According to r2SCAN+rVV10 with HSE06 band edges, silicon incorporated on the phosphorus sublattice in CuP10 in P-1 (site 2i at 0.5 0.63 0.25, in the growth that favours it most) has an E_form (EF at midgap) of 1.13 eV.